Simulation summary

WSeTe (No. 164); LDA (remark: doubtful: it includes the strain energy of another functional's geometry); E_form -0.28 eV/atom
SrPd2As2 (I4/mmm); r2SCAN; DOS within ~0.4 eV of EF 0.427 states/eV per atom
ordered Mg0.5Cd0.5SiAs2 (No. 82); PBEsol; vL (polycrystal) 4.915 km/s; vt (polycrystal) 2.615 km/s; Debye temperature from elastic constants 303.5 K
(111)-oriented CaF2-type NiSi2 surface, slab thickness = 6.3 Å; PBE; surface energy 1.03 J/m^2